DFT results

[r²SCAN] CoFeNb (Imma, orthorhombic): nearest neighbours (Fe–Co) = 2.41 Å, nearest neighbours (Nb–Co) = 2.78 Å
[r2SCAN+U] Mo3Fe2AgO12 (P-1, triclinic): net moment = 0.00 μB/atom